Simulation summary

CuGaBTe4 in No. 82 / PET-OMAD-S (machine-learned potential) / stiffness matrix element C44 25.02 GPa
ordered In0.25Ga0.5Al0.25P in No. 6, uniaxial [001] strain of +2% / rSCAN / calculated electronic band gap 1.4 eV
rock salt NaBr in No. 225, uniaxial [001] strain of +2% / DFT (PBE) / calculated electronic band gap 4.0 eV; vs experimental value: unstrained NaBr (Fm-3m): band gap = 7.7 eV (single crystal)
Ca2TiNbO6 in No. 123 / DFT (PBEsol) (remark: without LO-TO splitting) / highest-frequency Γ mode without LO–TO splitting 721 cm-1
AlGa2N3 in No. 156 / PET-OMat-S (machine-learned potential) / formation energy -0.8 eV/atom
Li2ZrMoO6 in No. 146, at a pressure of 2.5 GPa / DFT (PBE) (remark: doubtful) / CBM effective mass 1.51 m_0
CaMgPBr in R3m / PBE0@PBE / calculated minimum direct band gap 3.451 eV
VS2 in Pnnm / r2SCAN meta-GGA / density of states N(E) averaged over approximately E_F ± 0.2 eV 0.237 states/eV per atom / spin polarization ratio near the Fermi energy 72.31 % / largest local magnetic moment (spin contribution) 1.390 μB